Calculated properties

TlAu3S2 in P-3m1 was studied in HSE06, where its calculated band gap equals 1.40 eV.
the rubidium copper antimonide Rb₂CuSb in Cmcm, no. 63 was studied in HSE06, where its calculated band gap equals 1.87 eV.
Within r²SCAN+rVV10, the gadolinium manganese iodide Gd₂Mn₂I in Cmcm, no. 63 is found to have a calculated band gap of 0.00 eV.
Within PBE, the sodium gold arsenide Na₂AuAs in Cmcm, no. 63 is found to have a calculated band gap of 0.38 eV.